Q: What does r2SCAN give for interstitial O near the interface of SiO2 on Si0.5Ge0.5(001) strained to Si (2.4 Å into the amorphous SiO2 from interface 1, bonded to 2 Si at charge 0, bonded to 2 Si at charge -2) (remark: one site in one model; one charge is only metastable; the defect moves or rebonds away from this site; its depth differs with its charge; the same calculation in HSE06 missed its lab check)?
A: The 0/-1 CTL relative to the Si$_{0.5}$Ge$_{0.5}$ VBM is -0.49 eV.

Q: What does TASK give for a Si vacancy near the interface of pseudomorphic Si0.5Ge0.5 on Si(001) (4.8 Å into the Si from interface 1, at a site bonded to 4 Si) (remark: one site in one model; one charge is only metastable; the same calculation in HSE06 missed its lab check)?
A: The +1/0 CTL relative to the Si$_{0.5}$Ge$_{0.5}$ VBM is -0.42 eV.